DFT results

Calculations on monoclinic HMn2NaO4 (Pc, #7) with r²SCAN+U+rVV10 yield a magnetic moment per atom of 0.00 μ_B/atom.